Calculations on IrPSe (Pbca) with r²SCAN yield a C44 of 81.2 GPa, a C55 of 98.7 GPa and a C66 of 98.7 GPa. With r2SCAN+rVV10, we obtain for C$_{7}$H$_{5}$ONS (P2$_{1}$) a C11 of 13.7 GPa, a C12 of 7.2 GPa, a C13 of 12.2 GPa, a C22 of 29.6 GPa, a C23 of 5.2 GPa and a C33 of 23.6 GPa. With r2SCAN+rVV10, we obtain for BaRb$_{2}$O$_{2}$ (P2$_{1}$/c) a C11 of 50.7 GPa, a C12 of 16.8 GPa, a C13 of 19.3 GPa, a C22 of 35.8 GPa, a C23 of 13.2 GPa and a C33 of 48.3 GPa. With r2SCAN+rVV10, we obtain for alpha-divanadium pentoxide (Pmmn) a C11 of 270 GPa, a C12 of 131 GPa, a C13 of 41.6 GPa, a C22 of 221 GPa, a C23 of 56.7 GPa and a C33 of 48.5 GPa.